Simulation summary

compound  system  method  remark  activation energy for the reverse reaction, E_a,r [eV]
intact Si–O bond near the interface of amorphous SiO2 on a β-Ga2O3(-201) substrate  1.7 Å into the amorphous SiO2 from interface 1, total charge 0, reaction: Si-O + HF → Si-F + H-O  DFT (r2SCAN)  one path at one site in one model; the bonds that change differ from those named; an end point may not be fully relaxed; the top is that of the reactants' approach, before the bond breaks; not checked against measurements  1.86